At the r2SCAN level, Li2MgTi3O8 (space group R-3m) shows a volumetric mass density of 3.49 g cm⁻³, a ΔE vs. competing phases of 30 meV atom⁻¹ and a cohesive energy of 6.05 eV per atom. According to r²SCAN+U, MnFe2O4 (space group I-42m, no. 121) (remark: the magnetic order is undecided) has a total magnetic moment per atom of 0.00 μB/atom. As measured, MnFe2O4 (spinel, Fd-3m) has a saturation moment per atom of 0.657 μB.